Calculated properties

crystal	symmetry	system	theory	minimum acoustic tensor eigenvalue ρv² under 8% biaxial strain [GPa]	minimum acoustic tensor eigenvalue ρv² under 12% biaxial strain [GPa]
TaAl₃	#139	D0₂₂, equal biaxial tensile strain within the (110) plane, zero stress along the plane normal	r2SCAN	46.4	32.3